InGaZnO₄ quenched into the amorphous state at 270 K ps⁻¹, O atom (bonded to 1 In, 1 Ga and 1 Zn; 3.05 Å from the defect) at interstitial H (charge -1; as H on metal; nearest metals In at 1.8 Å, In at 1.9 Å, In at 2.6 Å, Zn at 3.2 Å and In at 3.6 Å)
functional: HSE06 on r²SCAN geometries
remark: such values missed their lab check; a learned potential made the glass; usually not the lowest form at this charge
quadrupole coupling C_Q of ¹⁷O: 4.86 MHz